DFT results

When C substituting for B adjacent to C substituting for B in BN in F-43m, cubic (charge +1, spin 1/2, about Cs symmetry, nucleus: B with 4 N at 1.55 to 1.60 Å, 2.56 Å from the atom with the most spin, mean of 2 alike) is calculated with DD-PBE0 on HSE06 geometries, the a_iso(¹¹B) is 5.38 MHz, the A_dip(¹¹B) (A∥ = A_iso + 2A_dip) is 1.23 MHz, the nuclear quadrupole coupling constant of ¹¹B is 0.51 MHz and the Voronoi spin population of the atom is 0.009 electrons.